Q: What does DD-PBE0 on HSE06 geometries give for the point defect Mg_Si in 4H-silicon carbide (4H, Si k site, charge state +1, S = 3/2, approx. C_3v symmetry) (remark: such values missed their lab check; not corrected for spin contamination; values under 150 MHz may be the supercell's)?
A: The DSS is 110 MHz and the absolute value of the rhombic ZFS parameter E (spin-spin part) is 0.00 MHz.